With r2SCAN, we obtain for Co₃FeSi₈ [#221] a net magnetic moment of 0.00 μB/atom.
With HSE06, we obtain for Ca₂GeSe₃ [#8] a calculated band gap of 2.63 eV.
Calculations on orthorhombic iron disilicide with derived from AMSET without the carriers' screening of phonons (r2SCAN's bands fitted to HSE06's, with spin-orbit coupling), and from the phonons' Boltzmann equation (r2SCAN) yield a peak figure of merit with electrons at 900 K for the lattice scaled from 300 K of 0.14.
With r2SCAN's bands fitted to HSE06's (with spin-orbit coupling), we obtain for half-Heusler BiPdLa (temperature: 300, bands: hse06, carriers: holes, doping: 19) a band gap of the bands used, in HSE06 with spin-orbit coupling of 0.23 eV.